DFT results

PBE predicts that In3GaN4 (indium gallium nitride) [P-43m] has an energy of mixing from GaN and InN in the F-43m structure of 30.89 meV/atom.